Calculated properties

harmonic transition-state theory on rev-vdW-DF2 gives the reaction MoO2I2* → MoOI2* + O* on Mo(321) precovered with 16.2 B per nm² (1.11 nm² cell) (remark: this method missed its lab check on clean surfaces' barriers; the saddle has no imaginary mode on a rigid slab; the surface itself rearranges; the search may have missed a lower arrangement of the layer; may be too fast, as any rise to the separated fragments isn't counted) a log10 of the reactive sticking coefficient at 300 °C of 0.0. harmonic transition-state theory on optB88-vdW//rev-vdW-DF2 predicts that the reaction Ru(CH2CHCHCH2)(PhEt)* → Ru(PhEt)* + CH2CHCHCH2* on Ru(0001) precovered with 7.5 CO per nm² (1.59 nm² cell, PhEt: ethylbenzene) (remark: the same calculation in rev-vdW-DF2 missed its lab check on clean surfaces' barriers; a lower path may have been missed; only an estimate, as no saddle converged; may be too fast, as any rise to the separated fragments isn't counted) has a log10 of the reactive sticking coefficient at 300 °C, neglecting site blocking by the layer of -0.1. harmonic transition-state theory on RPBE//rev-vdW-DF2 predicts that the reaction Rh(acac)(cod)* → Rh(cod)* + acac* on Rh(111) precovered with 23.5 B per nm² (1.57 nm² cell, acac: acetylacetonate, cod: 1,5-cyclooctadiene) (remark: the layer has a lower arrangement that the search missed; the barrier may be far too high, as the path may not begin at the reactant's lowest pose; the saddle has no imaginary mode on a rigid slab; the surface itself rearranges; the search may have missed a lower arrangement of the layer; DFT didn't follow the whole path; the saddle is mainly another motion than the bond's breaking; may be too fast, as any rise to the separated fragments isn't counted) has a log10 of the reactive sticking coefficient at 300 °C of -9.2.